Task: estimate the PET-OMAD-S (machine-learned potential) result for substitutional Bi on the Si site (site 2 of 2) in SnSi2Ge3 (space group P3m1) (1 of 8 replaced).
Answer: ΔE_sub 0.83 eV

Q: What does DFT-r2SCAN give for the (11-20) NbVC surface (space group P3m1) (6.0-Å-thick slab)?
A: The specific surface energy is 3.30 J m-2.

Q: What does DFT-PBEsol give for substitutional Mn on the Zn site (site 3 of 3) in MgZn3O4 (space group Cm) (1 of 18 replaced)?
A: The total spin moment ms of the cell is 4.987 μB and the largest on-site spin moment is 3.785 μB.

Q: What does DFT-PBEsol give for ScIn3Ga2N6 (space group Cm)?
A: The crystal density is 6.119 g/cm3, the average nearest-neighbor distance ⟨dNN⟩ is 2.017 Å, the cell length a is 12.49 Å, the cell length b is 3.403 Å, the lattice constant c is 8.081 Å and the conventional unit cell angle β is 104.4 degrees.

Task: estimate the PET-OMAD-S (machine-learned potential) result for the (100) surface of TaVO5 (space group Pmn21) (9.4 Å film).
Answer: specific surface energy 0.63 J m-2

Q: What does HSE06@PBE give for a (111) slab of K2S (potassium sulphide) (space group Fm-3m) (4.2-Å-thick slab)?
A: The VBM depth below vacuum is 3.84 eV.

Q: What does DFT-PBEsol give for substitutional O on the N site (next to 2 Nb and 4 Zr) in ZrNbN2 (space group Pmma) (dopant: O, 12.5%)?
A: The electronic density of states near the Fermi level (within about 0.4 eV) is 0.361 states/eV per atom.

Task: estimate the PBE+D3(BJ) result for the neutral Se self-interstitial in Ti2ZrSSe5 (space group P3m1) (36-site supercell, all Δμ = 0 relative to the elemental phases).
Answer: formation enthalpy 2.10 eV

Q: What does DFT-PBEsol give for TaNbN (space group P3m1)?
A: The volume per atom is 13.3 Å3/atom.

Task: estimate the DFT-PBE result for a 2D sheet of ReSTe (space group R3m) (3-layer stack).
Answer: electronic density of states near the Fermi level (within about 0.2 eV) 0.837 states/eV per atom

Task: estimate the DFT-PBE result for FeCoB2 (space group Pmc21).
Answer: electronic density of states near the Fermi level (within about 0.2 eV) 0.548 states/eV per atom, spin polarization near the Fermi level -62.94 % and largest on-site spin moment 1.125 μB

Q: What does DFT-PBE give for the (11-20) alpha-lithium gallium oxide surface (8.7-Å-thick slab) (remark: doubtful: it includes the strain energy of another functional's geometry)?
A: The specific surface energy is 1.49 J m-2.

Q: What does PBE+D3(BJ) give for a 2D sheet of MgSnO2I2 (space group Pmm2) (2-layer stack)?
A: The average nearest-neighbor distance ⟨dNN⟩ is 2.359 Å, the vertical distance between the top and bottom atoms is 15.40 Å and the average spacing between neighboring layers is 9.108 Å.

Task: estimate the DFT-PBEsol result for substitutional Ge on the In site (site 1 of 2) in Sc3In2GaN6 (space group P3m1) (1 of 6 replaced).
Answer: cell length a 3.171 Å, lattice constant c 15.42 Å, mean distance between the dopant and its 6 nearest neighbours 2.083 Å and relative change in mean atomic volume -1.418 %

Task: estimate the MACE-MPA-0 (machine-learned potential) result for the (100) surface of Ni3AuIn2 (space group I4mm) (7.8 Å film).
Answer: specific surface energy 1.06 J m-2

Q: What does PBE0 give for InGaSSe (space group P3m1)?
A: The computed largest Eg near the Fermi energy is 1.998 eV and the computed energy separation between the highest filled and lowest empty states is 1.998 eV.

Q: What does DFT (LDA) give for the (111) antifluorite lithium telluride surface (space group Fm-3m) (3.7-Å-thick slab) (remark: doubtful: it includes the strain energy of another functional's geometry)?
A: The specific surface energy is 0.37 J m-2.

Task: estimate the optB86b-vdW result for the (010) surface of SnGeTe2 (space group Cm) (8.6 Å film).
Answer: computed minimum direct band gap 0.587 eV

Q: What does DFT (LDA) give for substitutional Ag on the Cu site in YPtCu4 (space group F-43m) (1 of 16 replaced)?
A: The cell length a is 6.929 Å, the mean distance between the dopant and its 6 nearest neighbours is 2.517 Å and the relative change in mean atomic volume is 1.885 %.

Q: What does DFT-PBEsol give for substitutional Li on the Ni site (site 4 of 4) in MnFe2Ni9 (space group P4/mmm) (dopant: Li, 5.56%)?
A: The electronic density of states near the Fermi level (within about 0.4 eV) is 0.834 states/eV per atom, the spin polarization near the Fermi level is -31.10 %, the total spin moment ms of the cell is 27.66 μB and the largest on-site spin moment is 3.208 μB.

Task: estimate the DFT-r2SCAN result for delta1-molybdenum mononitride.
Answer: electronic density of states near the Fermi level (within about 0.2 eV) 0.541 states/eV per atom and mean Fermi speed 6.360 10⁵ m/s

Task: estimate the DFT-r2SCAN result for substitutional Pb on the Ga site in InGaTe2 (space group P-6m2) (dopant: Pb, 25%).
Answer: computed energy separation between the highest filled and lowest empty states 0.000 eV

Task: estimate the DFT-PBE result for Mo substituting for Ti in TiNbCN (space group R3m) (1 in 7).
Answer: ΔE_sub 2.37 eV

Task: estimate the DFT-HSE06 result for a (11-20) slab of Ca2NH (calcium nitride hydride) (space group P-3m1) (7.0-Å-thick slab).
Answer: electron affinity χ 1.43 eV

Q: What does DFT-PBE give for NbMoN2 (space group P-6m2)?
A: The electronic density of states near the Fermi level (within about 0.4 eV) is 0.416 states/eV per atom.

Q: What does DFT-PBE give for the (100) Pt2GeSi surface (space group Pmn21) (7.3-Å-thick slab)?
A: The electronic density of states near the Fermi level (within about 0.2 eV) is 0.429 states/eV per atom.

Task: estimate the DFT (LDA) result for a 2D sheet of 2H graphite (carbon) (3-layer stack).
Answer: lowest zone-centre optic mode frequency (negative when imaginary) 23.98 cm⁻¹

Q: What does DFT-PBE give for the (0001) surface of beta-Ge3N4 (space group P63/m) (7.7 Å film)?
A: The VBM depth below vacuum is 5.97 eV.

Task: estimate the DFT-r2SCAN result for the (11-20) surface of Sn2SSe (space group R-3m) (8.3 Å film).
Answer: electron affinity χ 3.74 eV

Task: estimate the revPBE result for PdAuSn8 (space group C222).
Answer: electronic density of states near the Fermi level (within about 0.2 eV) 0.379 states/eV per atom

Q: What does PET-OMat-S (machine-learned potential) give for In6N5P (space group P3m1)?
A: The shear modulus (VRH average) is 42.22 GPa, the Young's modulus (Voigt–Reuss–Hill average) is 111.4 GPa, the C11 is 160.2 GPa, the C12 is 76.64 GPa, the C13 is 66.47 GPa and the C33 is 183.4 GPa.

Q: What does MS2 give for the (110) antifluorite lithium selenide surface (8.5-Å-thick slab)?
A: The electron affinity χ is 1.74 eV.